{"formula": "SiO₂ with the TON framework (T = 298 K, p = 8 bar)", "xc": "PBE-D3(BJ)", "excess energy over the quartz structure [kJ/mol per T]": 7.45}
{"formula": "AlPO₄ (ATO, 320 K, 3.5 bar)", "xc": "PBE-D3(BJ)", "excess energy over the quartz structure [kJ/mol per T]": 8.06}
{"formula": "CAN-type SiGeO4 at 342 K and 6 bar", "xc": "PBE-D3(BJ)", "excess energy over the quartz structure [kJ/mol per T]": 16.9}
{"formula": "LAU-framework AlAsO₄ at a temperature of 270 K and a pressure of 1 bar", "xc": "PBE-D3(BJ)", "excess energy over the quartz structure [kJ/mol per T]": 13.2}
{"formula": "ATS-type BPO4 at 400 K and 8 bar", "xc": "PBE-D3(BJ)", "excess energy over the quartz structure [kJ/mol per T]": 2.84}
{"formula": "LAU-framework GeO₂ at a temperature of 220 K and a pressure of 1 bar", "xc": "PBE-D3(BJ)", "excess energy over the quartz structure [kJ/mol per T]": 13.6}